Simulation summary

r2SCAN meta-GGA predicts that monoclinic gallium sesquisulfide (T/K = 300) has a median free path ℓ of the phonons that carry heat of 88 nm, a thermal-conductivity-weighted median phonon group velocity of 2.5 km/s and a median phonon lifetime (heat-carrying modes) of 33 ps.
r2SCAN meta-GGA gives monoclinic AgO₈P₂Sr₂ [C2/m] (T/K = 600) a lattice thermal conductivity κL in the a direction of 1.4 W m-1 K-1, a lattice thermal conductivity along the b axis of 1.4 W m-1 K-1 and a c-axis lattice thermal conductivity of 1.1 W m-1 K-1.